{"compound": "Au1 Zn1 Zr2", "space_group": "P4/mmm", "system": "(110) surface plane, 4.4 Å film", "method": "MVS", "work function [eV]": 3.8}
{"compound": "Ga3 Ta1 V4", "space_group": "Immm", "system": "(100) surface plane, 8.5 Å film", "method": "r2SCAN+SOC", "work function [eV]": 4.0}
{"compound": "Co1 Ni2 Te2", "space_group": "Ibam", "system": "(110) surface plane, 10.3 Å film", "method": "r2SCAN+rVV10", "work function [eV]": 4.5}
{"compound": "InBi", "system": "(010) film, about 8 Å thick (on the ordered crystal's own axes), with Tl for the outermost In", "method": "DFT-PBEsol", "work function [eV]": 4.2}
{"compound": "Ca1 Mg1 Sb1", "space_group": "I4/mmm", "system": "(100) surface plane, 6.6 Å film", "method": "HISS", "remark": "doubtful", "work function [eV]": 3.6}
{"compound": "S2 Ta1", "system": "As substituting for S (AsS) in a sheet, 1 in 24", "method": "DFT-r2SCAN", "work function [eV]": 5.2}
{"compound": "Se2 Y3", "space_group": "R3̄c", "system": "(101̄1) surface plane, 8.5 Å film", "method": "DFT-HSE06", "work function [eV]": 3.1}
{"compound": "Mg3Ge2", "space_group": "P43212", "system": "(100) surface, 8.0 Å film", "method": "DFT (LDA)", "work function [eV]": 3.9}
{"compound": "Mo6 V1", "space_group": "R3̄m", "system": "(0001) surface plane, 18.8 Å film", "method": "DFT-r2SCAN", "work function [eV]": 4.0}
{"compound": "Ca2 Ga1 Si1", "space_group": "Amm2", "system": "(010) surface plane, 8.8 Å film", "method": "vdW-DF-cx", "work function [eV]": 2.3}
{"compound": "C1 Ge1 Si1 Sn1", "space_group": "Pmm2", "system": "(010) surface plane, 9.4 Å film", "method": "BEEF-vdW", "work function [eV]": 4.7}
{"compound": "AlB2-type HfB₂", "system": "(112̄0) surface plane, 10.9 Å film", "measured": "HfB2 (P6/mmm): work function 3.54 eV (extrapolated to 0 K from linear high-temperature dependence)", "method": "r2SCAN+rVV10", "work function [eV]": 4.6}